[r2SCAN] Al4NPSb2 (#160), at a pressure of 0.5 GPa: lattice parameter a = 3.928 Å, length of lattice vector c = 39.22 Å, density ρ = 3.769 g cm⁻³, average nearest-neighbor distance = 2.297 Å, shortest P–neighbor distance in the first coordination shell = 2.343 Å, maximum first-shell P–neighbour separation r_max = 2.410 Å
[PBE] Ti3Te4 (#12): lattice parameter a = 14.40 Å, lattice parameter b = 3.811 Å, length of lattice vector c = 7.079 Å, density ρ = 6.404 g cm⁻³, average nearest-neighbor distance = 2.759 Å, cell angle beta (conventional cell) = 119.2 degrees
[r2SCAN] TaNbRe2 (C2/m): lattice parameter a = 5.552 Å, lattice parameter b = 8.930 Å, length of lattice vector c = 2.773 Å, density ρ = 16.62 g cm⁻³, average nearest-neighbor distance = 2.741 Å, cell angle beta (conventional cell) = 110.0 degrees
[r2SCAN] Ag2Nb3S6Te (#38): lattice parameter a = 8.222 Å, lattice parameter b = 9.973 Å, length of lattice vector c = 5.771 Å, density ρ = 5.716 g cm⁻³, average nearest-neighbor distance = 2.493 Å, shortest Ag–neighbor distance in the first coordination shell = 2.555 Å
[PBE+U] CuCr2Mn2O8 (#64): lattice parameter a = 6.261 Å, lattice parameter b = 11.83 Å, length of lattice vector c = 8.051 Å
[PBEsol] ordered Mg0.5Zn0.5O (#123), (001) biaxial strain, ε = +1.5%: lattice parameter a = 3.049 Å, length of lattice vector c = 4.186 Å, density ρ = 5.193 g cm⁻³, average nearest-neighbor distance = 2.093 Å, shortest Zn–neighbor distance in the first coordination shell = 2.093 Å, maximum first-shell Zn–neighbour separation r_max = 2.156 Å
[PBEsol] InBNSb (#160): lattice parameter a = 3.617 Å, length of lattice vector c = 18.10 Å, density ρ = 6.351 g cm⁻³, average nearest-neighbor distance = 1.885 Å, shortest N–neighbor distance in the first coordination shell = 1.514 Å, maximum first-shell N–neighbour separation r_max = 1.514 Å
[PBEsol] NbN (#225): lattice parameter a = 4.377 Å, density ρ = 8.466 g cm⁻³, average nearest-neighbor distance = 2.189 Å; vs lab value: a = 4.419 Å (rock-salt), density = 8.4 g/cm³ (NaCl type)